WC run on ZrSe2I2, As_Se (site 1 of 2) in a sheet, 1 in 12 finished: EA = 4.98 eV
DFT (r2SCAN) run on BaSr5N3H3 (P31m) finished: formation energy from the elements = -0.71 eV atom⁻¹
EV93 run on Cd3SSeTe (Cc), (010) surface, 11.3 Å film finished: computed electronic band gap = 1.61 eV
optB88-vdW run on monoclinic Tl3Cs2IBr4 (Cm, no. 8) (remark: doubtful: it includes the strain energy of another functional's geometry) finished: mixing energy relative to Cs2Tl3I5 and Cs2Tl3Br5 in the C2/m structure = 4.957 meV atom⁻¹
hybrid DFT (HSE06) run on monoclinic GaBa2Te4 (P21/m, no. 11), V_Te (q = 0) (site 3 of 3), 28-atom cell, from the pure elements (remark: doubtful: it includes the strain energy of another functional's geometry) finished: ΔE_f = 0.66 eV
DFT (r2SCAN) run on rhombohedral SnAsSe3 (R3m, no. 160) finished: density of states within about 0.2 eV of the Fermi energy = 0.481 states/eV per atom
DFT-PBEsol run on monoclinic AlIn7P4As4 (Pm, no. 6) finished: bulk modulus B = 63 GPa
DFT (r2SCAN) run on tetragonal Pt8W (I4/mmm, no. 139) finished: formation energy from the elements = -0.21 eV atom⁻¹
DFT (LDA) run on tetragonal Sn12LaCa3 (P4/mmm, no. 123), V_Sn (q = 0) (site 1 of 5), 32-atom cell, from the pure elements (remark: doubtful: it includes the strain energy of another functional's geometry) finished: ΔE_f = 0.98 eV
r²SCAN+SOC run on hexagonal SnCu3 (P63/mmc, no. 194), (11-20) slab, 5.5 Å film finished: density of states within about 0.2 eV of the Fermi energy = 0.339 states/eV per atom
r²SCAN+SOC run on triclinic Sc6SbAs3S2 (P-1, no. 2), As_Sc (q = 0) (next to 3 As and 3 S), 36-atom cell, from the pure elements (remark: doubtful: it includes the strain energy of another functional's geometry) finished: ΔE_f = 4.38 eV
r²SCAN+rVV10 run on monoclinic Sn2Mo2Se7S (Pm, no. 6) finished: average nearest-neighbor distance around S (CN = 2) = 2.430 Å, average nearest-neighbor distance around Se (CN = 2) = 2.613 Å
DFT (r2SCAN) run on orthorhombic FeTiSi (Pnma, no. 62), Fe_Si (q = 0), 24-atom cell finished: density of states within about 0.4 eV of the Fermi energy = 0.621 states/eV per atom
rVV10 run on monoclinic InSb3STe5 (Cm, no. 8), 2D sheet, 3 layers finished: energy of cleavage = 0.44 J/m²
DFT-PBEsol run on tetragonal InRh2Np2 (P4/mbm, no. 127), (100) slab, 7.5 Å film finished: γ_surf = 1.65 J/m²
DFT (LDA) run on rhombohedral Zn3Mg4 (R-3, no. 148), Cu_Mg (next to 8 Mg and 6 Zn), 1 in 16 finished: density of states within about 0.4 eV of the Fermi energy = 0.288 states/eV per atom
DFT (r2SCAN) run on D022 VPt3 (I4/mmm), Ni substituting for Pt (site 1 of 2), 1 in 24 (remark: doubtful) finished: density of states within about 0.4 eV of the Fermi energy = 0.852 states/eV per atom, spin polarization around the Fermi energy = 40.17 %, total spin magnetic moment of the cell = 7.737 μB, maximum atom-resolved spin moment = 1.468 μB
DFT (r2SCAN) run on Sb4SeTe5 (Imm2), neutral Se-on-Te antisite (site 4 of 5), 30-atom cell, from the pure elements (remark: doubtful: the cells may differ in a second way, such as a distortion that only some of them made, so their differences needn't come from the stated change) finished: ΔE_f = -0.29 eV
DFT-PBEsol run on Sr2ZnSeO6 (Fm-3m) finished: average volume per atom = 11.6 Å^3/atom
hybrid DFT (HSE06) run on BiInO2, (10-10) thin film, about 9 Å thick (on the ordered crystal's own axes) finished: density of states within about 0.2 eV of the Fermi energy = 0.132 states/eV per atom
DFT (r2SCAN) run on Li4Cd4TiAg (P4/m) finished: average volume per atom = 18.2 Å^3/atom
DFT (r2SCAN) run on KScSe2 (R3m), (11-20) surface, 5.9 Å film finished: γ_surf = 0.61 J/m²
HISS+SOC run on orthorhombic HgCd2MgTe4 (Amm2, no. 38) finished: computed largest energy gap near the Fermi level = 1.178 eV, computed highest occupied to lowest unoccupied eigenvalue gap = 1.178 eV
hybrid DFT (HSE06) run on monoclinic AlGa2InO6 (C2/c, no. 15), (010) slab, 9.0 Å film finished: ionization potential = 7.67 eV
MACE-MPA-0 (machine-learned potential) run on monoclinic Ni5IrCoMn2 (Cm, no. 8) finished: bulk modulus B = 178 GPa
HSE12s run on orthorhombic CaLiSb (Pnma, no. 62), Cd_Li, 1 in 8 (remark: doubtful) finished: computed largest energy gap near the Fermi level = 0.466 eV, total spin magnetic moment of the cell = 0.500 μB, maximum atom-resolved spin moment = 0.035 μB
DFT-PBEsol run on monoclinic Pb7GaS4Te4 (Cm, no. 8), close pair finished: lattice constant a = 14.78 Å, unit-cell parameter b = 16.62 Å, c = 10.64 Å, shortest Ga–Ga distance = 3.340 Å
HISS run on 3R-GaAgO2 finished: computed largest energy gap near the Fermi level = 2.921 eV, computed highest occupied to lowest unoccupied eigenvalue gap = 2.921 eV [expt.: band gap 2.38 eV (α, delafossite)]
DFT (r2SCAN) run on tetragonal CuZr2Hf (P4/mmm, no. 123), (110) slab, 8.9 Å film finished: average nearest-neighbor distance = 2.774 Å, height difference between the highest and lowest nuclei in the film = 6.695 Å, minimum atomic pair distance r_min = 2.683 Å
hybrid DFT (HSE06) run on orthorhombic SnSi13 (Imm2, no. 44), V_Si (q = 0) (site 4 of 7), 28-atom cell finished: computed highest occupied to lowest unoccupied eigenvalue gap = 0.000 eV
optB88-vdW run on orthorhombic Sn2PdLa (Cmcm, no. 63), (001) slab, 6.9 Å film finished: density of states within about 0.2 eV of the Fermi energy = 0.899 states/eV per atom
rMS-RPBEl run on hexagonal Ru6ScP4 (P-6m2, no. 187), V_Ru (q = 0) (4-fold site), 33-atom cell finished: density of states within about 0.4 eV of the Fermi energy = 0.480 states/eV per atom